crystal & symmetry & system & theory & remark & result \\
\hline
a free-standing (011) film of 8 cation layers cut from monoclinic (P21/c) HfO2 & - & with 4 H2O taken up on each face per 37 Å² cell & LDA on r²SCAN+rVV10 geometries & the same calculation in r2SCAN+rVV10 missed its lab check & surface energy (mean of both faces, relative to the crystal and free H2O at 0 K) -1.03 J m⁻²; energy of adsorption on the initially bare film, per H2O (negative when energetically favoured) -1.663 eV \\
free-standing (011) slab of nonpolar orthorhombic (Pbcn) Hf0.5Zr0.5O2 with 12 cation layers & - & pristine surface, alternating planes of hafnium and zirconium, indexed using lattice parameters 4.9, 5.7 and 5.2 Å & r²SCAN+rVV10 & not checked against measurements & surface energy (mean of both faces) 1.94 J m⁻²; energy with respect to the bulk monoclinic (P21/c) phase 516.7 meV per cation; polymorph energy of the bulk from which the slab was cut, measured from the monoclinic (P21/c) bulk 131.9 meV per cation; unsigned vacuum potential jump ΔV_vac between opposite faces 0.39 eV \\
orthorhombic TiSi & Pnma & (201)-oriented surface, outer planes as cut: Si/Si/TiSi/Ti at depths of 0.0/0.3/0.9/1.5 Å, axes: 6.5 × 3.6 × 5.0 Å & RPBE//rev-vdW-DF2 & not checked against measurements & surface energy (at mid-range chemical potentials) 1.98 J m⁻² \\
substrate-free ZrO2 film 6 cation layers thick, cut parallel to the (010) plane of the monoclinic P21/c crystal & - & O adatoms bound as peroxide, 2 per 27 Å² on each surface & PBEsol on r²SCAN+rVV10 geometries & not checked against measurements & surface energy (mean of both faces, relative to the crystal and free O2 at 0 K) 1.19 J m⁻²; E_rel w.r.t. monoclinic P21/c bulk and O2(g) at 0 K 332.6 meV per cation; energy change on O2 uptake by the bare film to form peroxide, per oxygen atom added (negative if favored) -0.115 eV; unsigned vacuum potential jump ΔV_vac between opposite faces 0.01 eV \\
a free-standing (001) film of 7 cation layers cut from α-PbO2-type (Pbcn) SnO2 & - & indexed on a 4.7 × 5.7 × 5.2 Å cell, bare & r²SCAN+rVV10 & not checked against measurements & surface energy (mean of both faces) 1.94 J m⁻²; ΔE vs. bulk rutile (P42/mnm) 509.9 meV per cation; ΔE_bulk of the parent crystal vs. rutile (P42/mnm) 41.3 meV per cation; unsigned vacuum potential jump ΔV_vac between opposite faces 0.00 eV \\
free-standing TiO2 in the rutile structure (P42/mnm, (100) slab, thickness = 10 cation layers) & - & uncovered surfaces & LDA on r²SCAN+rVV10 geometries & not checked against measurements & surface energy (mean of both faces) 1.08 J m⁻²; unsigned vacuum potential jump ΔV_vac between opposite faces 0.03 eV \\
free-standing wz-AlN(10-10) (bulk space group P6_3mc, thickness of 6 cation layers) & - & 2×1 slab, coverage of 1 NH3 per 31 Å² on each face & one-shot HSE06 on r²SCAN+rVV10 orbitals and geometries & not checked against measurements & surface energy (mean of both faces, relative to the crystal and free NH3 at 0 K) 1.14 J m⁻²; energy relative to bulk wurtzite (P63mc) and isolated NH3 at 0 K 182.1 meV per cation; energy of adsorption on the initially bare film, per NH3 (negative when energetically favoured) -2.366 eV \\
unsupported (10-10) slab of corundum-type α-Al2O3 (space group R-3c) containing 12 cation layers & - & Miller indices based on a 4.8 × 4.8 × 13.0 Å unit cell, each surface carrying 2 extra O in peroxide form per 62 Å² cell & LDA on r²SCAN+rVV10 geometries & not checked against measurements & surface energy (mean of both faces, relative to the crystal and free O2 at 0 K) 2.25 J m⁻²; ΔE vs. bulk α phase (R-3c) + free O2 at 0 K 361.1 meV per cation; energy change on O2 uptake by the bare film to form peroxide, per oxygen atom added (negative if favored) -0.657 eV; unsigned vacuum potential jump ΔV_vac between opposite faces 0.00 eV \\